{"compound": "tetragonal Co2 Mn1 Mo1 Ni4", "space_group": "P4/mmm, #123", "system": "2/2 superlattice", "method": "PBEsol", "magnetization M [μB per atom]": 0.62}
{"compound": "CuHg2BSe2S2", "space_group": "C2", "system": "1 + 1 superlattice", "method": "MACE-MPA-0+D3(BJ) (machine-learned potential)", "E_form [eV/atom]": -0.22}
{"compound": "monoclinic Co1 Cr3 Nb1 Ta1", "space_group": "P2/m, #10", "system": "1/1 superlattice", "method": "MACE-MPA-0 (machine-learned potential)", "bulk modulus B [GPa]": 198}
{"compound": "tetragonal Al3 Co2 Fe2 Si1", "space_group": "P4/mmm, #123", "system": "4/4 superlattice", "method": "PBEsol", "density of electronic states g(E) within roughly 0.4 eV on either side of the Fermi level [states/eV per atom]": 0.745, "spin polarization around the Fermi energy [%]": -21.20, "largest local magnetic moment (spin contribution) [Bohr magnetons]": 0.465, "MAE per atom (> 0 for easy axis) [meV/atom]": -0.005, "magnetocrystalline anisotropy energy density (positive for an easy axis) [MJ/m³]": -0.074, "local orbital moment on the most magnetic species [Bohr magnetons]": 0.020}
{"compound": "orthorhombic Al4 Mn2 Ni1 Pd1", "space_group": "Pmmm, #47", "system": "2/2 superlattice", "method": "PBEsol+DMFT", "largest local d moment surviving at long times in the paramagnet [Bohr magnetons]": 2.211, "max. d-shell μ_inst [Bohr magnetons]": 2.725}
{"compound": "monoclinic Cu1 Pd1 Se2 Te2", "space_group": "P2/m, #10", "system": "3/3 superlattice", "method": "r2SCAN", "E_form [eV/atom]": -0.14}
{"compound": "rhombohedral La1 N1 O1 Sr1", "space_group": "R3m, #160", "method": "MACE-MPA-0+D3(BJ) (machine-learned potential)", "elastic tensor component C44 [GPa]": 52.39, "maximum phonon frequency at Γ (simulation cell) [cm^-1]": 437.3, "Poisson's ratio ν_H in the Hill approximation": 0.249, "v_L (polycrystal) [km/s]": 5.434, "S-wave velocity of the polycrystalline material [km/s]": 3.142, "θ_D^el [K]": 397.6}
{"compound": "cubic Co2 Ga1 Ge1", "space_group": "Fm-3m, #225", "method": "PBEsol", "mean atomic volume [A^3/atom]": 11.8}
{"compound": "tetragonal ordered Sr0.5Ca0.5TiO3", "space_group": "P4/mmm, #123", "system": "1/1 superlattice", "method": "HSE06", "median of the optical transition energies [eV]": 8.517}
{"compound": "monoclinic Ag1 H4 Li3 S4", "space_group": "P2, #3", "method": "rSCAN", "direction-averaged hole mass m_h (harmonic mean) [mₑ]": 1.080}
{"compound": "hexagonal Co5 Cu1", "space_group": "P-6m2, #187", "method": "mBEEF", "density of electronic states g(E) within roughly 0.4 eV on either side of the Fermi level [states/eV per atom]": 0.767, "spin polarization around the Fermi energy [%]": -65.46, "largest local magnetic moment (spin contribution) [Bohr magnetons]": 1.800}
{"compound": "SrZrN2", "space_group": "R-3m", "method": "RPA@r2SCAN", "E_form [eV/atom]": -1.47}